Calculated properties

HfVSe<sub>2</sub>S<sub>2</sub> (space group P3m1, #156), 4/4 superlattice by DFT (LDA) => electronic density of states near the Fermi level (within about 0.4 eV) 0.547 states/eV per atom, spin polarization P close to the Fermi level 33.50 %, maximum atom-resolved spin moment 1.082 μ_B
HfMn<sub>2</sub>P<sub>2</sub> (space group I4/mmm, #139) by DFT (r2SCAN) => electronic density of states near the Fermi level (within about 0.4 eV) 0.674 states/eV per atom
Hf2HgN (space group P63/mmc) by hybrid DFT (HSE06) => electronic density of states near the Fermi level (within about 0.4 eV) 0.262 states/eV per atom
WC-type TaC (space group P-6m2, #187) by DFT (LDA) => electronic density of states near the Fermi level (within about 0.4 eV) 0.750 states/eV per atom